Calculations on Ba₂Cu₃AuAs₄ (P4̄m2, no. 115) with DFT (r2SCAN) yield a shear modulus of elasticity of 32.3 GPa, a modulus of elasticity of 84.7 GPa, a Poisson's ratio (μ) of 0.31, a mass per unit volume of 7.71 g/cm³, a bulk modulus B of 74.9 GPa and a universal anisotropy index (5G_V/G_R + K_V/K_R − 6) of 0.47.